DFT results

According to r2SCAN+rVV10, the reaction O-H* + Ta(NtBu)(NMe2)3 → O-Ta(NtBu)(NMe2)2* + HNMe2 (Ta(NtBu)(NMe2)3 = (tert-butylimido)tris(dimethylamido)tantalum) on amorphous SiO2 surface with an OH density of 4.1 nm⁻² (1.45 nm² surface unit cell) (remark: one patch of a glass that a learned potential made; the slab has a lower form) has a length of the Ta-O bond created by the reaction, measured in the product of 2.01 Å.